Simulation summary

When GaSnBr5 (Cc) is calculated with r2SCAN+rVV10, the Ga-site V$_{zz}$ is -2.66 ×10²¹ V/m², the asymmetry parameter of the electric field gradient at Ga is 0.99, the Ga quadrupolar coupling constant C$_{Q}$ (absolute value) is 11.0 MHz, the highest-frequency Ga NQR line is 6.32 MHz, the Sn-site V$_{zz}$ is -27.5 ×10²¹ V/m² and the asymmetry parameter of the electric field gradient at Sn is 0.11.